Relaxed structures from a DFT study of Al on In's site at the In core of the 90° Shockley partial in InP (F-43m)

They can include metastable forms and reference structures, such as a clean host or a free molecule. Learned potentials proposed many of the starting structures, and made any amorphous part.

The defect in the dipole's cell (AlIn287P288), relaxed in r2SCAN:
576
Lattice="20.4103 -20.5032 0.021 22.9027 20.5032 -0.0398 0 0 16.707" pbc="T T T"
P 11.417 -10.666 0.022
P 21.137 -7.261 0.002
P 28.303 -7.267 0
In 8.953 -6.361 0.016
In 23.546 -6.399 0
In 30.704 -6.44 0.022
P 30.783 -3.871 0.009
P 37.692 -3.935 -0.002
P 8.855 -3.806 0.015
P 23.695 -3.837 -0.004
In 3.965 -2.978 0.006
In 18.931 -2.985 -0.004
P 19.365 -0.452 -0.008
In 1.111 0.427 0
In 8.193 0.408 0.033
P 36.878 2.936 -0.007
P 22.065 2.989 -0.012
In 24.482 3.865 -0.014
P 17.435 6.435 0.002
P 24.597 6.42 -0.007
P 31.883 6.361 0.039
In 19.824 7.277 -0.008
In 27.018 7.267 -0.001
In 34.306 7.254 -0.007
P 19.838 9.828 0.001
P 27.053 9.828 -0.006
In 15.04 10.614 0.028
In 22.233 10.691 -0.011
In 29.473 10.687 0.007
P 22.182 13.249 -0.016
P 29.442 13.25 -0.015
In 17.39 14.019 -0.006
In 24.586 14.105 -0.022
In 19.638 17.491 -0.032
P 3.536 -0.44 0.064
In 31.865 3.782 0.113
P 15.005 13.164 0.085
In 14.525 0.633 0.163
In 33.184 -3.091 0.287
P 33.932 -0.619 0.901
In 12.054 0.596 1.472
P 36.005 -0.631 1.742
P 12.754 -3.712 1.925
In 12.674 -6.291 2.029
In 15.277 -2.905 2.05
P 30.051 -0.501 2.006
In 25.387 0.446 1.99
In 40.849 0.449 2.038
P 11.423 3.039 2.014
In 6.778 3.893 2.019
In 13.784 3.939 2.003
In 9.068 7.276 2.026
In 23.225 17.512 2.049
P 22.842 20.058 2.045
P 17.626 -17.505 2.088
In 20.039 -16.646 2.094
P 19.913 -14.092 2.092
P 27.086 -14.063 2.063
In 15.031 -13.263 2.098
In 22.321 -13.24 2.09
P 15.036 -10.684 2.094
P 22.285 -10.683 2.088
P 29.451 -10.685 2.073
In 31.866 -9.921 2.076
In 10.215 -9.759 2.115
In 17.463 -9.819 2.095
In 24.685 -9.821 2.089
P 31.849 -7.378 2.087
P 17.517 -7.252 2.1
P 24.72 -7.266 2.086
P 10.233 -7.173 2.103
In 19.944 -6.402 2.093
In 27.121 -6.424 2.085
P 27.227 -3.864 2.076
P 5.223 -3.814 2.106
P 20.099 -3.842 2.097
In 36.514 -3.145 2.101
In 22.523 -2.966 2.08
In 29.624 -3.044 2.093
In 7.648 -2.912 2.141
P 15.891 -0.411 2.091
P 22.947 -0.426 2.058
In 4.787 0.432 2.129
In 18.271 0.428 2.103
P 4.408 2.979 2.065
P 18.472 2.986 2.059
P 25.704 2.993 2.062
In 35.545 3.723 2.08
In 28.159 3.825 2.072
In 20.871 3.853 2.07
P 35.507 6.32 2.069
P 20.999 6.409 2.082
P 28.242 6.392 2.081
P 13.842 6.471 2.076
In 30.675 7.241 2.132
In 16.245 7.26 2.09
In 23.4 7.279 2.082
P 16.246 9.806 2.113
P 23.434 9.838 2.08
P 30.706 9.823 2.096
In 18.635 10.66 2.092
In 25.845 10.698 2.081
P 18.586 13.213 2.093
P 25.812 13.26 2.071
In 20.971 14.085 2.075
In 28.228 14.129 2.077
P 20.838 16.642 2.057
In 34.226 -6.548 2.219
P 7.241 -0.373 2.251
P 33.033 2.884 2.251
P 34.167 -4.008 2.407
In 32.353 0.415 2.65
P 12.324 -0.419 3.857
In 28.83 0.426 4.038
In 37.087 0.428 3.992
In 11.645 -2.883 4.087
P 26.445 -0.439 4.13
P 39.566 -0.437 4.056
In 1.137 0.435 4.15
P 14.914 2.981 4.097
P 36.851 2.972 4.149
P 7.879 3.104 4.141
In 39.292 3.841 4.13
In 10.27 3.939 4.113
P 10.258 6.48 4.119
P 24.438 16.65 4.142
In 19.639 17.526 4.133
P 21.236 -17.516 4.178
In 23.639 -16.66 4.178
P 16.277 -14.102 4.18
P 23.509 -14.106 4.177
In 25.905 -13.254 4.17
In 18.698 -13.243 4.179
P 11.421 -10.677 4.195
P 18.676 -10.682 4.179
P 25.856 -10.701 4.172
In 28.254 -9.876 4.167
In 13.834 -9.762 4.172
In 21.091 -9.829 4.177
P 21.14 -7.27 4.176
P 28.251 -7.334 4.173
P 13.861 -7.177 4.151
In 30.665 -6.604 4.182
In 16.309 -6.351 4.18
In 23.545 -6.402 4.172
In 9.031 -6.234 4.194
P 30.644 -4.078 4.164
P 37.704 -3.904 4.203
P 16.427 -3.786 4.184
P 23.686 -3.845 4.167
P 9.066 -3.629 4.199
In 3.94 -2.988 4.184
In 18.897 -2.96 4.177
In 26.092 -2.986 4.162
P 3.541 -0.445 4.173
P 19.358 -0.428 4.231
In 14.719 0.409 4.186
In 21.787 0.439 4.174
P 29.353 2.947 4.184
P 22.068 2.992 4.156
In 17.303 3.831 4.157
In 24.49 3.857 4.15
P 17.408 6.39 4.178
P 24.612 6.419 4.163
P 31.878 6.353 4.243
In 19.801 7.249 4.171
In 34.309 7.24 4.164
In 12.656 7.282 4.164
In 27.031 7.281 4.165
P 12.643 9.822 4.171
P 19.828 9.806 4.176
P 27.079 9.85 4.164
In 15.051 10.61 4.21
In 22.223 10.677 4.17
In 29.501 10.734 4.175
P 22.175 13.235 4.163
P 29.509 13.315 4.159
In 17.394 14.042 4.187
In 24.577 14.095 4.157
In 31.847 3.773 4.333
P 15.028 13.15 4.263
In 8.363 0.586 4.382
In 32.929 -3.13 4.487
P 32.254 -0.639 5.127
In 10.847 0.587 5.653
P 30.176 -0.637 5.948
P 36.123 -0.502 6.136
In 40.822 0.435 6.147
In 29.587 -3.134 6.238
In 25.355 0.462 6.245
P 11.434 3.036 6.176
In 20.88 3.841 6.248
In 13.823 3.856 6.221
In 28.12 3.855 6.244
P 13.837 6.412 6.236
In 9.068 7.274 6.221
P 25.803 13.243 6.243
In 20.973 14.095 6.248
In 28.218 14.107 6.241
P 20.835 16.654 6.225
In 23.224 17.525 6.227
P 22.853 20.076 6.194
P 17.606 -17.515 6.261
In 20.027 -16.66 6.266
P 19.904 -14.102 6.269
P 27.084 -14.067 6.273
In 22.314 -13.251 6.267
In 15.072 -13.218 6.268
P 15.052 -10.651 6.256
P 22.279 -10.692 6.267
P 29.451 -10.682 6.26
In 31.856 -9.884 6.287
In 10.217 -9.764 6.282
In 17.478 -9.804 6.264
In 24.679 -9.831 6.258
P 24.709 -7.276 6.262
P 31.847 -7.343 6.298
P 10.231 -7.177 6.279
P 17.525 -7.242 6.257
In 27.112 -6.453 6.264
In 19.952 -6.399 6.261
In 12.672 -6.296 6.264
P 27.193 -3.899 6.261
P 5.202 -3.843 6.263
P 20.103 -3.843 6.255
P 12.742 -3.712 6.27
In 36.507 -3.05 6.275
In 22.526 -2.973 6.257
In 7.615 -2.92 6.266
In 15.247 -2.903 6.3
P 6.994 -0.432 6.318
P 22.949 -0.434 6.262
In 4.626 0.425 6.298
In 18.119 0.435 6.308
P 4.385 2.983 6.258
P 18.474 2.981 6.254
P 25.677 3.006 6.252
In 35.638 3.846 6.279
In 6.76 3.886 6.257
P 20.998 6.401 6.257
P 28.23 6.415 6.262
P 35.557 6.407 6.254
In 16.231 7.244 6.269
In 23.401 7.267 6.251
In 30.661 7.268 6.307
P 16.243 9.794 6.296
P 23.434 9.827 6.255
P 30.7 9.841 6.27
In 18.635 10.647 6.264
In 25.844 10.683 6.252
P 18.594 13.199 6.265
In 34.237 -6.534 6.366
P 15.658 -0.367 6.414
P 33.218 2.94 6.431
P 34.191 -3.989 6.484
In 33.843 0.463 6.822
P 10.574 -0.436 8.029
In 29.128 0.434 8.19
In 37.36 0.405 8.169
In 25.897 -13.202 8.346
P 25.875 -10.653 8.349
In 28.28 -9.823 8.346
P 13.894 -7.224 8.329
P 23.695 -3.836 8.347
In 26.102 -2.961 8.341
In 11.271 -2.902 8.262
P 39.746 -0.453 8.279
P 19.358 -0.446 8.349
P 26.642 -0.432 8.258
In 21.762 0.444 8.331
P 36.879 2.937 8.346
P 7.937 2.982 8.324
P 22.055 2.993 8.348
P 29.387 2.976 8.309
In 10.298 3.892 8.277
In 24.475 3.866 8.342
In 39.295 3.855 8.323
P 10.256 6.439 8.301
P 24.596 6.42 8.347
In 12.658 7.243 8.324
In 19.831 7.282 8.348
In 34.306 7.255 8.346
P 12.65 9.785 8.339
P 27.052 9.827 8.348
In 22.237 10.694 8.344
P 29.44 13.249 8.339
P 22.184 13.252 8.338
In 17.392 14.024 8.349
In 24.589 14.107 8.332
P 24.457 16.663 8.315
In 19.639 17.494 8.322
P 21.225 -17.519 8.359
In 23.625 -16.658 8.365
P 16.28 -14.089 8.361
P 23.513 -14.098 8.357
In 18.702 -13.234 8.359
P 11.417 -10.665 8.376
P 18.674 -10.672 8.356
In 13.843 -9.794 8.353
In 21.091 -9.821 8.354
P 21.137 -7.26 8.354
P 28.305 -7.268 8.355
In 8.951 -6.363 8.371
In 16.332 -6.38 8.353
In 23.547 -6.398 8.352
In 30.707 -6.443 8.379
P 30.784 -3.874 8.363
P 37.694 -3.931 8.352
P 8.852 -3.809 8.371
P 16.478 -3.824 8.354
In 3.967 -2.975 8.361
In 18.927 -2.98 8.352
P 3.539 -0.437 8.425
In 1.113 0.429 8.358
In 8.186 0.407 8.392
P 14.992 3.114 8.353
In 17.369 3.9 8.351
P 17.441 6.443 8.356
P 31.882 6.361 8.392
In 27.017 7.266 8.353
P 19.842 9.833 8.356
In 15.042 10.623 8.384
In 29.472 10.687 8.361
P 15.007 13.172 8.44
In 14.542 0.599 8.546
In 31.864 3.782 8.465
In 33.185 -3.092 8.641
P 33.933 -0.619 9.255
In 12.055 0.592 9.818
P 36.005 -0.631 10.095
P 12.753 -3.71 10.286
In 25.387 0.446 10.343
P 17.626 -17.505 10.442
In 20.039 -16.646 10.448
P 19.913 -14.092 10.445
P 27.084 -14.058 10.42
In 22.321 -13.24 10.443
P 15.036 -10.684 10.446
P 22.286 -10.683 10.44
P 29.451 -10.683 10.431
In 31.866 -9.919 10.449
In 17.464 -9.819 10.447
In 24.685 -9.821 10.44
P 31.848 -7.377 10.449
P 24.721 -7.265 10.438
In 19.945 -6.402 10.444
In 27.121 -6.424 10.437
In 12.674 -6.289 10.385
P 27.228 -3.864 10.428
P 20.1 -3.842 10.448
In 22.524 -2.967 10.432
In 29.624 -3.044 10.446
In 15.275 -2.9 10.423
P 30.052 -0.501 10.358
P 22.947 -0.426 10.41
In 40.848 0.449 10.392
P 4.407 2.98 10.429
P 11.427 3.035 10.369
P 25.704 2.993 10.414
In 35.544 3.723 10.433
In 28.159 3.825 10.425
In 6.773 3.899 10.393
In 13.786 3.94 10.437
In 20.875 3.854 10.445
P 35.507 6.32 10.422
P 21.001 6.41 10.44
P 28.242 6.392 10.434
P 13.842 6.474 10.434
In 9.068 7.278 10.383
In 16.245 7.261 10.445
In 23.401 7.28 10.438
P 23.435 9.839 10.436
P 30.706 9.823 10.449
In 18.635 10.66 10.445
In 25.846 10.699 10.435
P 18.586 13.213 10.447
P 25.813 13.261 10.425
In 20.971 14.086 10.429
In 28.229 14.131 10.431
P 20.838 16.642 10.411
In 23.226 17.512 10.402
P 22.842 20.059 10.4
In 15.031 -13.263 10.451
In 10.216 -9.759 10.469
P 17.517 -7.252 10.451
P 10.233 -7.173 10.456
P 5.226 -3.812 10.461
In 36.514 -3.145 10.455
In 7.65 -2.907 10.498
P 15.891 -0.406 10.492
In 4.795 0.433 10.49
In 18.272 0.431 10.466
P 18.476 2.989 10.455
In 30.675 7.242 10.485
P 16.246 9.807 10.467
In 34.226 -6.547 10.576
P 7.253 -0.366 10.621
P 33.032 2.884 10.603
P 34.167 -4.007 10.762
In 32.353 0.415 11.003
P 12.322 -0.414 12.212
In 37.085 0.427 12.345
In 11.644 -2.878 12.447
P 39.564 -0.438 12.409
In 28.831 0.427 12.391
P 21.232 -17.517 12.534
In 23.634 -16.659 12.537
P 16.276 -14.103 12.533
P 23.507 -14.105 12.532
In 25.902 -13.25 12.525
In 18.698 -13.244 12.532
P 11.421 -10.677 12.548
P 18.676 -10.684 12.53
P 25.853 -10.698 12.527
In 28.251 -9.875 12.522
In 13.834 -9.764 12.525
In 21.091 -9.83 12.529
P 21.14 -7.271 12.527
P 28.249 -7.332 12.527
P 13.861 -7.179 12.505
In 30.662 -6.601 12.54
In 16.311 -6.359 12.535
In 23.545 -6.403 12.524
In 9.032 -6.234 12.548
P 30.643 -4.075 12.519
P 16.433 -3.795 12.542
P 23.687 -3.846 12.519
In 3.939 -2.988 12.538
In 18.901 -2.964 12.531
In 26.092 -2.986 12.514
P 3.54 -0.445 12.528
P 26.446 -0.439 12.482
In 1.136 0.434 12.505
In 21.792 0.436 12.53
P 29.355 2.947 12.536
P 22.08 2.988 12.518
P 36.849 2.971 12.502
P 7.906 3.123 12.506
In 17.268 3.832 12.538
In 39.29 3.84 12.483
In 10.307 3.941 12.485
In 24.498 3.857 12.507
P 17.404 6.388 12.533
P 24.614 6.419 12.517
P 10.258 6.481 12.474
In 19.798 7.248 12.527
In 34.309 7.239 12.517
In 12.665 7.252 12.539
In 27.033 7.282 12.519
P 12.648 9.797 12.537
P 19.825 9.803 12.53
P 27.08 9.851 12.518
In 22.22 10.676 12.524
In 29.502 10.735 12.528
P 22.174 13.234 12.517
P 29.51 13.316 12.512
In 17.393 14.038 12.542
In 24.576 14.094 12.511
P 24.438 16.649 12.495
In 19.637 17.524 12.487
P 37.703 -3.908 12.557
P 9.068 -3.629 12.555
P 19.364 -0.434 12.587
In 14.701 0.447 12.572
P 14.847 3.037 12.6
P 31.879 6.353 12.597
In 15.049 10.603 12.565
P 15.026 13.144 12.618
In 31.848 3.773 12.686
In 32.928 -3.129 12.841
In 8.382 0.608 12.752
P 32.254 -0.638 13.48
In 10.882 0.635 14.015
P 30.175 -0.635 14.302
P 36.122 -0.504 14.49
In 40.819 0.433 14.5
P 11.572 3.083 14.529
P 22.849 20.072 14.546
P 17.602 -17.517 14.615
In 20.022 -16.66 14.62
P 19.902 -14.102 14.623
P 27.081 -14.063 14.628
In 22.312 -13.25 14.622
In 15.072 -13.22 14.621
P 15.053 -10.653 14.61
P 22.276 -10.691 14.621
P 29.449 -10.682 14.613
In 31.856 -9.889 14.641
In 10.217 -9.764 14.635
In 17.479 -9.81 14.617
In 24.676 -9.83 14.613
P 17.529 -7.25 14.609
P 24.706 -7.275 14.616
P 10.232 -7.178 14.633
In 27.109 -6.452 14.618
In 19.954 -6.403 14.614
In 12.672 -6.298 14.618
P 27.191 -3.897 14.614
P 5.203 -3.843 14.617
P 20.107 -3.848 14.608
P 12.744 -3.714 14.624
In 29.585 -3.13 14.592
In 36.506 -3.053 14.629
In 22.53 -2.976 14.61
In 7.615 -2.919 14.618
P 22.955 -0.438 14.615
In 4.631 0.425 14.649
In 25.36 0.461 14.599
P 4.39 2.983 14.611
P 18.477 2.974 14.608
P 25.686 3.005 14.607
In 20.881 3.839 14.602
In 35.637 3.845 14.632
In 6.763 3.89 14.613
Al 13.805 3.874 14.569
In 28.126 3.855 14.598
P 13.83 6.271 14.585
P 20.997 6.399 14.611
P 28.232 6.415 14.616
P 35.556 6.406 14.608
In 16.203 7.205 14.623
In 9.067 7.274 14.574
In 23.4 7.266 14.604
P 16.228 9.761 14.649
P 23.433 9.826 14.608
P 30.701 9.841 14.624
In 18.62 10.629 14.618
In 25.844 10.683 14.606
P 18.587 13.185 14.619
P 25.803 13.243 14.597
In 20.966 14.087 14.601
In 28.218 14.107 14.594
P 20.831 16.648 14.579
In 23.22 17.521 14.58
P 31.846 -7.347 14.652
In 34.236 -6.536 14.72
In 15.249 -2.909 14.653
P 7.001 -0.43 14.666
In 18.121 0.429 14.661
In 30.663 7.268 14.661
P 34.19 -3.991 14.838
P 15.659 -0.374 14.771
P 33.218 2.94 14.785
In 33.843 0.463 15.175
P 10.583 -0.424 16.377
In 29.129 0.434 16.545
In 37.36 0.403 16.523
In 11.273 -2.895 16.61
P 39.745 -0.455 16.633
P 26.643 -0.432 16.614
P 14.914 3.164 16.552
In 10.336 3.891 16.606
P 21.222 -17.52 16.71
In 23.621 -16.658 16.714
P 16.28 -14.09 16.715
P 23.511 -14.098 16.71
In 18.701 -13.235 16.714
In 25.895 -13.201 16.701
P 18.674 -10.673 16.711
P 25.872 -10.652 16.703
In 13.843 -9.797 16.706
In 21.09 -9.822 16.709
In 28.277 -9.823 16.699
P 13.895 -7.227 16.682
In 16.335 -6.39 16.704
P 16.485 -3.837 16.699
In 26.102 -2.961 16.696
In 21.767 0.44 16.682
P 7.967 2.985 16.662
P 29.389 2.976 16.665
In 17.321 3.891 16.676
In 39.293 3.854 16.678
P 10.256 6.437 16.652
In 12.667 7.208 16.656
P 12.655 9.757 16.68
P 24.455 16.661 16.668
